Simulation summary

| Crystal | Space group | System | Theory | Height of the lowest empty d state above the conduction band bottom from one-shot GW on top of HSE06 [eV] |
|---|---|---|---|---|
| CuFeB2O6 | R-3, #148 | start: HSE06 | spin-polarised G₀W₀@HSE06 | 0.00 |